Calculated properties

Task: estimate the r2SCAN+rVV10 result for monolayer Sn2SSe in the SnS structure, Sn and S on top, Sn and Se at the bottom (relaxed from a polar initial structure) (remark: not checked against measurements).
Answer: minimum Sn–S distance for 5-fold coordinated Sn 2.57 Å, max. Sn-S distance (Sn CN = 5) 3.43 Å, minimum Sn–Se distance for 5-fold coordinated Sn 2.69 Å and max. Sn-Se distance (Sn CN = 5) 3.28 Å